HSE06, with the vacuum from r²SCAN+rVV10 predicts that the F2TeTh (011) surface (Pmmn, No. 59) has a HSE06 ionisation potential (IP) of 5.20 eV and an electron affinity (EA) from the HSE06 hybrid functional of 3.08 eV.
HSE06, with the vacuum from r²SCAN+rVV10 predicts that the (001) surface of BeNiF6 (P-1) has a HSE06 ionisation potential (IP) of 11.93 eV and an electron affinity (EA) from the HSE06 hybrid functional of 8.61 eV.
HSE06, with the vacuum from r²SCAN+rVV10 gives the (100) surface of ZnAl2Te4 (I-4) a HSE06 ionisation potential (IP) of 6.26 eV and an EA (HSE06, most stable surface) of 3.97 eV.
HSE06, with the vacuum from r²SCAN+rVV10 gives the F3InSn (0001) surface (R-3, No. 148) (against: CdTe) a HSE06 ionisation potential (IP) of 5.24 eV and an electron affinity (EA) from the HSE06 hybrid functional of 2.51 eV.
HSE06, with the vacuum from r²SCAN+rVV10 predicts that the B2CdO6Pb (10-14) surface (R-3, No. 148) has a HSE06 ionisation potential (IP) of 8.24 eV and an EA (HSE06, most stable surface) of 5.15 eV.
HSE06, with the vacuum from r²SCAN+rVV10 gives the BrNbO2 (001) surface (P2_1/m, No. 11) a HSE06 ionisation potential (IP) of 7.91 eV and an electron affinity (EA) from the HSE06 hybrid functional of 5.16 eV.
HSE06, with the vacuum from r²SCAN+rVV10 predicts that the Br2Ga2O5Ra3 (001) surface (I4/mmm, No. 139) has a HSE06 ionisation potential (IP) of 7.73 eV and an EA (HSE06, most stable surface) of 5.54 eV.
HSE06, with the vacuum from r²SCAN+rVV10 gives the (0001) surface of MgSeO3 (R-3) a HSE06 ionisation potential (IP) of 6.42 eV and an EA (HSE06, most stable surface) of 0.81 eV.
HSE06, with the vacuum from r²SCAN+rVV10 gives the CdCl2 (101) surface (I4_1/amd, No. 141) (against: Si) a HSE06 ionisation potential (IP) of 8.79 eV and an electron affinity (EA) from the HSE06 hybrid functional of 4.36 eV.
HSE06, with the vacuum from r²SCAN+rVV10 predicts that the Cl2OTa (100) surface (C2/m, No. 12) has a HSE06 ionisation potential (IP) of 6.37 eV and an EA (HSE06, most stable surface) of 4.54 eV.
HSE06, with the vacuum from r²SCAN+rVV10 gives the InO4Sb (011) surface (P2_1/c, No. 14) a HSE06 ionisation potential (IP) of 8.99 eV and an electron affinity (EA) from the HSE06 hybrid functional of 6.18 eV.
HSE06, with the vacuum from r²SCAN predicts that the Ba2C6Cs2Mg3O18 (0001) surface (R-3, No. 148) has a HSE06 ionisation potential (IP) of 3.39 eV and an electron affinity (EA) from the HSE06 hybrid functional of -1.37 eV.